DFT results

formula; symmetry; case; method; remark; result
the transition state of the gas-phase protolysis Al(CH3)2(OH) + H2O → Al(CH3)(OH)2 + CH4; -; singlet path; ωB97X-D3(BJ); -; "r(Al–C) for the bond being broken 2.12 Å; Mayer bond order for the Al-C bond being cleaved 0.67; r(H–O) for the bond being broken 1.19 Å; Mayer bond order for the H-O bond being cleaved 0.49; forming Al–O bond length 1.88 Å; Mayer bond order of the incipient Al···O bond 0.67"
initially bare NbN(100), after adsorbing 1.3 H per nm²; -; 0.78 nm² cell; RPBE//r²SCAN+rVV10; -; "work function (WF) 3.55 eV; work function change relative to the unmodified surface 0.55 eV"
gallium zinc oxide (amorphous, 5 Ga per 1 Zn); -; "Ga atom (with a share of the trapped electrons; neighbours O at 1.84, 1.84 and 1.87 Å; nearest metal Ga at 2.39 Å; 1.76 Å from the defect) at an O vacancy with one H 2.2 Å away (charge -1; as H on metal; the missing O was bonded to 2 Ga and 1 Zn; the metals nearest to the vacant site are Ga at 1.6 Å, Ga at 1.7 Å, Zn at 2.4 Å, Ga at 3.0 Å and Ga at 3.1 Å)"; LAK on r²SCAN geometries; "such values missed their lab check; a learned potential made the glass; metals trap two of the electrons"; "⁷¹Ga quadrupole coupling C_Q (eQV_zz/h) -14.0 MHz; η_Q 0.56"
fluorinated m-HfO2(-111) slab with F coverage of 18.3 nm⁻²; -; one impact of a neutral 50 eV Ar atom, 75° from the surface normal, b = 0.66 Å from F (1.8 Å above the top) and b = 1.29 Å from F (1.0 Å above the top), T_slab = 0 K, depth below the uppermost host atom, negative above; r²SCAN molecular dynamics; one trajectory, not a mean; "potential energy change at 0.8 fs -0.01 eV; potential energy change at 5 fs 0.03 eV; potential energy change at 9.2 fs 0.14 eV; potential energy change at 13.4 fs 0.25 eV; potential energy change at 17.6 fs 0.20 eV; potential energy change at 21.8 fs 0.10 eV"
N vacancy near the interface of SiO2 on the polar faces of Al0.25Ga0.75N; -; depth 5.9 Å in Al0.25Ga0.75N, interface 2 = N-polar (000-1) Al0.25Ga0.75N meeting SiO2, 2 Al + 2 Ga nearest neighbours; DFT-HSE06; "one site in one model; this method missed its lab check; includes rebonding"; "optical (vertical) defect level for charge 0 → -1, referenced to the valence band edge of Al0.25Ga0.75N 4.22 eV; reorganisation energy released in charge state -1 after vertical charge transition from 0 0.79 eV; optical (vertical) defect level for charge -1 → 0, referenced to the valence band edge of Al0.25Ga0.75N 2.61 eV; reorganisation energy released in charge state 0 after vertical charge transition from -1 0.83 eV; mass-weighted atomic displacement on charge capture or emission, ΔQ (0/-1) 7.1 amu^½ Å"
reaction Al(CH3CH(CH2)CH3)3* → Al(CH3CH(CH2)CH3)2* + CH3CH(CH2)CH3* on Al/Sc-terminated Al3Sc(111) precovered with 2.5 CH3CH(CH2)CH3 per nm²; -; A = 2.03 nm²; r²SCAN+rVV10//rev-vdW-DF2; the same calculation in rev-vdW-DF2 missed its lab check on clean surfaces' barriers; "forward activation barrier from the adsorbed reactant 0.29 eV; ΔΔE_TS (covered − clean, each vs. gas phase) 0.38 eV"
NiSi; #62; Hf randomly substituted for Si, 12.0 defects per 100 lattice sites, i.e. 24% of the Si sublattice; DFT-PBEsol; "the lattice partly rebuilt itself on relaxing; a cell changed shape, which a film might not allow; not fully relaxed"; density of states at the Fermi level 0.41 states/(eV atom)
Mg diffusion along the Σ19 (331)[1-10] symmetric tilt grain boundary in fcc Al; -; -; DFT-r2SCAN; this method missed its lab check; "migration barrier of the Mg_Al–V_Al complex in the [1-10] direction 0.86 eV; migration barrier of the Mg_Al–V_Al complex in the [11-6] direction 1.19 eV"
α-cristobalite SiO2(101) with 4.9 single silanols per nm²; -; band of the umbrella of CH3 bonded to Si (3 modes per cell) at the reacting site before the step O-SiMe3* + Al2Me6 → O-Al2Me5* + SiMe4 (earlier: SiMe3(NMe2) binds at O-H and loses NMe2 as HNMe2), 1.6 nm² cell; DFT-PBEsol; "not checked against measurements; rough, from few k-points"; infrared band strength per cell, summed over the two in-plane axes 99 km/mol
(10-10) surface of AlN with one NH2 group bound to each outermost aluminum atom and one hydrogen atom to each outermost nitrogen atom; -; "C atom (in C6H18N3Sn; bonded to 3 H and N; one of 6 alike) of the adsorbed product of the step N-H* + Sn(NMe2)4 → N-Sn(NMe2)3* + HNMe2, adsorbed at a surface density of 1.08 × 10¹⁴ per cm²"; r²SCAN+rVV10; the product may have lower forms; "shortest C–H bond 1.09 Å; maximum bond distance r_max(C–H) 1.10 Å; d_C-N 1.46 Å; height above the topmost non-hydrogen atom of the adsorbate-free surface 2.7 Å"
Al(EtCp) adsorbed on Al/Ru-terminated RuAl(110); -; -; optB88-vdW//rev-vdW-DF2; the same calculation in rev-vdW-DF2 missed its lab check; "binding energy to the surface (negative if bound) -3.20 eV; ΔE_f (vs. Al(s), CH4(g), H2(g)) 4.52 eV"
bare Co(0001); -; "C atom (in C2H5Zn; bonded to 3 H and C) of the adsorbed product of the step ZnEt2 → ZnEt* + Et*, coverage 1.19 per nm²"; r²SCAN+rVV10; the product may have lower forms; "shortest C–H bond 1.09 Å; maximum bond distance r_max(C–H) 1.10 Å; C–C bond length 1.53 Å; height above the topmost non-hydrogen atom of the adsorbate-free surface 4.2 Å"